Y3Ag3Ga8(100) surface (Immm, #71) (top layer Y3Ag3Ga8, then Y3Ag3Ga8) was studied in DFT-r2SCAN, where its isotropic surface stress f (tensile positive) equals 2.6 N/m.
A neutral vacant hydrogen site in KLiWO4·H2O (Pbca, #61) (Wyckoff position 8c at (0.25, 0.64, 0.47), H-rich limit) was studied in DFT-r2SCAN, where its defect formation energy (no ionic relaxation) equals 3.26 eV and its change in total magnetic moment equals 1 μ_B.
Within r2SCAN with HSE06 band edges, a fluorine-for-oxygen substitution in KErO2 (R-3m, #166) (defect formation energy minimized over growth conditions) (remark: further charges may be stable) is found to have a formation energy for EF in the middle of the band gap of -0.02 eV.
CaHgPb(10-10) surface (P63/mmc, #194) (top layer half a layer of Ca, then HgPb) was studied in DFT-r2SCAN, where its isotropic surface stress f (tensile positive) equals 0.2 N/m.
Sr2Cu2S3(001) surface (C2/m, #12) (top layer S, then Cu, from the bulk band edges) was studied in DFT-HSE06, where its ionization potential (IP) equals 4.68 eV.
A cobalt-for-zinc substitution in Cd2ZnTe3 (Cc, #9) was studied in DFT-HSE06, where its (0/-1) charge transition level above the VBM equals 1.63 eV and its (0/-1) charge transition level below the CBM equals 0.13 eV.
Within DFT-r2SCAN, Pd in dilute solid solution in Co2Al9 (P21/c, #14) (remark: it replaces Co) is found to have a ΔH_soln (at solute saturation) of 0.10 eV and a misfit volume ΔV of 7.6 Å³ per solute atom.
cubic BaF2(110) surface (top layer half a layer of BaF2, then BaF2) was studied in DFT-r2SCAN, where its position of filled surface states above the valence band edge equals 0.24 eV and its isotropic surface stress f (tensile positive) equals 0.3 N/m.